Computed values

α-cristobalite SiO2(101) surface with 4.9 single silanol groups per nm², band of the Si-O stretch of OH bonded to Si (mixed with the motion of the slab's own bonds; one mode per cell) at the reacting site before the step O-HfCl3* + H2S → O-HfCl2(SH)* + HCl (earlier: HfCl4 binds at O-H and loses Cl as HCl), 1.6 nm² per periodic cell by r²SCAN+rVV10 (remark: not checked against measurements) => infrared intensity (per cell, field normal to the surface) 10 km/mol
amorphous InGaZnO4 with 6.9 OH per nm², band of the antisymmetric C-H stretch of CH2 bonded to C and N (2 modes per cell) at the reacting site before the step O-H* + O-SiH2(NEt2)* → (O)2SiH2* + HNEt2 (earlier: SiH2(NEt2)2 binds at O-H and loses NEt2 as HNEt2), 1.2 nm² cell by PBEsol (remark: not checked against measurements; one small patch, and a learned potential made the glass; rough, from few k-points) => infrared intensity (per cell, summed over both in-plane directions) 18 km/mol
Ir(111) covered by a quarter monolayer of fcc-hollow O in a (2×2) structure, band of the C-C stretch of CH bonded to two C and Pt (mixed with the scissor of CH2 bonded to C and Ir; the lower in wavenumber of 2 such; one mode per cell) at the reacting site after the step Pt(MeCp)Me3 → C9H15Pt* + H* (Pt(MeCp)Me3 dissociates at a C-H bond of the ring's methyl), 1.0 nm² per periodic cell by rev-vdW-DF2 (remark: not checked against measurements; the product may have lower forms) => infrared intensity (per cell, field normal to the surface) 6.5 km/mol
(0001) face of beta-Si3N4 carrying 6.0 NH2 sites and 6.0 NH sites per nm², band of the N-H stretch of hydrogen-bonded NH bonded to two Si (one mode per cell) at the reacting site after the step N-H* + SiPh(OMe)3 → N-SiPh(OMe)2* + MeOH, 1.5 nm² per periodic cell by r²SCAN+rVV10 (remark: not checked against measurements; the product may have lower forms) => infrared intensity (per cell, field normal to the surface) 65 km/mol
dimerized Si(100)-(2×1) slab with one Si–NH2 and one Si–H bond per dimer (all Si–NH2 on the same side of the row), band of the rock of NH2 bonded to Si (2 modes per cell) at the reacting site after the step N-H* + SiMe3(NMe2) → N-SiMe3* + HNMe2, 1.2 nm² per periodic cell by PBEsol (remark: not checked against measurements; the product may have lower forms) => infrared intensity (per cell, field normal to the surface) 0.4 km/mol
GaAs(110) passivated with one OH group on every outermost Ga and one H atom on every outermost As, band of the umbrella of CH3 bonded to Si (3 modes per cell) at the reacting site after the step O-H* + SiMe3(NMe2) → O-SiMe3* + HNMe2, 1.4 nm² per periodic cell by PBEsol (remark: not checked against measurements; the product may have lower forms; rough, from few k-points) => infrared intensity (per cell, summed over both in-plane directions) 110 km/mol
pristine Rh(111), band of the up-and-down vibration of H bonded to three Rh (mixed with the in-plane vibration of H bonded to three Rh; one mode per cell) at the reacting site after the step SiH2Cl* → SiH2* + Cl* (earlier: SiH2Cl2 dissociates at its bond to Cl), 1.0 nm² per periodic cell by rev-vdW-DF2 (remark: not checked against measurements; the product may have lower forms) => infrared intensity (per cell, field normal to the surface) 0.0 km/mol
pristine Mo(110), band of the W-C stretch of C bonded to three Mo, O and W (one mode per cell) at the reacting site after the step W(CO)6 → W(CO)5* + CO*, 1.1 nm² per periodic cell by r²SCAN+rVV10 (remark: not checked against measurements; the product may have lower forms) => infrared intensity (per cell, field normal to the surface) 0.2 km/mol